Task: estimate the r²SCAN result for monoclinic Fe4NiPt3 (space group #12).
Answer: slope of ln(magnetic moment) vs. ln(volume) 0.43 and modulus of hydrostatic compression 209 GPa